Computed values

We ran PBE on the ordered Ta0.5Nb0.5As0.5P0.5 (010) surface (space group #44) (3.4 Å film) and found that its average nearest-neighbor distance is 2.458 angstrom, its height difference between the highest and lowest nuclei in the film is 4.778 angstrom and its shortest nearest-neighbor distance is 2.416 angstrom.
We ran PBE on a (010)-oriented film of BaScGeSi (about 8 Å thick (on the ordered crystal's own axes), with Al for the outermost Ge) and found that its average nearest-neighbor distance is 2.767 angstrom, its vertical height h between the lowest and highest atoms is 6.781 angstrom and its substituent–host nearest-neighbor distance in the film is 2.453 angstrom.
We ran PBE on the hexagonal nickel antimonide (10-10) surface (10.3 Å film) and found that its average nearest-neighbor distance is 2.555 angstrom, its height difference between the highest and lowest nuclei in the film is 8.885 angstrom and its shortest nearest-neighbor distance is 2.506 angstrom.
When the theta-alumina (001) surface (space group #12) (21.9 Å film) is calculated with PBEsol, the average nearest-neighbor distance is 1.778 angstrom, the height difference between the highest and lowest nuclei in the film is 20.82 angstrom and the shortest nearest-neighbor distance is 1.707 angstrom.